Calculated properties

| formula | system | theory | remark | La(attacked)–O(leaving) distance [Å] | La···N separation of the attacked centre and the guest molecule's N [Å] | distance d(N–H) between the molecule's N and the H being transferred [Å] | O···H distance (leaving atom to transferred atom) [Å] |
|---|---|---|---|---|---|---|---|
| La2Si2O7 in the amorphous state | reaction La-O + NH3 → La-NH2 + H-O of one molecule with one La-O bond, at one 2.43 Å bond picked as typical, with the attacked La bonded to 8 O, and the leaving O to 1 Si and 2 La at angles of 108° and 157° to the bond, in the product | r2SCAN+rVV10 | a learned potential made the glass; other bonds change too | 3.76 | 2.78 | 3.82 | 1.01 |